{"compound": "the gas-phase oxidative addition RhH(CO)3 + NH3 → RhH2(NH2)(CO)3", "method": "ωB97X-D3(BJ)", "N–H distance in the product (broken bond) [Å]": 2.52, "Mayer bond order (MBO) of the cleaved N–H bond in the product": 0.03, "new Rh–N bond length in the product [Å]": 2.07, "MBO(Rh–N) for the new bond in the product": 0.86, "new Rh–H bond length in the product [Å]": 1.56, "MBO(Rh–H) for the new bond in the product": 0.86}
{"compound": "Zr2Mg", "space_group": "R-3m", "system": "r2SCAN structure", "method": "r2SCAN meta-GGA", "a-axis ρ₀λ figure of merit in the constant-mean-free-path approximation [×10⁻¹⁶ Ω m²]": 14.8, "ρ₀λ product along c (constant mean free path approximation) [×10⁻¹⁶ Ω m²]": 97.9, "ρ_0λ from the directionally averaged conductivity in the constant-mean-free-path approximation [×10⁻¹⁶ Ω m²]": 20.6}
{"compound": "Si-O bond-breaking step for hydridosilsesquioxane (cluster model SiH2(OSiH3)-OSiH3) reacting with the HF/H3O⁺ pair in water", "system": "3 further explicit waters, etchant at 1 mol/L, its parts already together, associative path", "method": "B3LYP-D4/C-PCM", "remark": "this method missed its lab check", "ΔG(lower → upper point) at T = 25 °C using the barrier-determining pair from ωB97M-V [kJ/mol]": 68.0}
{"compound": "Ruddlesden-Popper-type Sr2TiO4", "system": "(001) film clamped to the lattice of SrRuO3, space group I4/mmm", "method": "DD-PBE0 on r2SCAN+rVV10 geometries", "remark": "not checked against measurements", "computed E_gap [eV]": 3.8}